Calculated properties

r²SCAN+rVV10 gives monoclinic TaSe₃ (001)/cubic Au (110) a work of separation per unit area of 1.10 J m-2, a closest atomic contact across the interface of 2.47 Å and a contact potential difference Φ(TaSe₃) − Φ(Au) of 0.642 eV. r²SCAN+rVV10 predicts that trigonal Ti₃O (10-10)/cubic BaTe (100) (remark: this method failed a lab check: work of separation) has a work of separation per unit area of 1.17 J m-2. r²SCAN+rVV10 predicts that hexagonal CoSn (10-10)/orthorhombic Co₂Si (101) has a work of separation per unit area of 3.79 J m-2, a closest atomic contact across the interface of 2.21 Å and a contact potential difference Φ(CoSn) − Φ(Co₂Si) of -0.647 eV. r²SCAN+rVV10 predicts that cubic CdF₂ (110)/tetragonal SnO₂ (100), lattice match 2 has a work of separation per unit area of 1.27 J m-2, a closest atomic contact across the interface of 2.01 Å and an interface dipole of -2.07 eV. r²SCAN+rVV10 predicts that orthorhombic ScSi (010)/cubic Cu (111) has a work of separation per unit area of 2.40 J m-2, a closest atomic contact across the interface of 2.38 Å and a contact potential difference Φ(ScSi) − Φ(Cu) of -2.26 eV. r²SCAN+rVV10 gives rhombohedral RbHoSe₂ (0001)/tetragonal Cu₂CdSnTe₄ (101) a work of separation per unit area of 0.360 J m-2, a closest atomic contact across the interface of 3.55 Å and an interface dipole of -2.94 eV. r²SCAN+rVV10 gives Co(0001) on La2O3(0001) (A-type sesquioxide structure) (remark: this method failed a lab check: a work of adhesion's change between two substrates) an interface separation energy of 1.23 J m-2, an effective work of adhesion min(W_sep, 2γ_metal) of 1.23 J m-2 and a contact angle θ of 121 °. r²SCAN+rVV10 predicts that cubic TiN (100)/tetragonal TlSe (211) (remark: this method failed a lab check: work of separation) has a work of separation per unit area of 1.05 J m-2.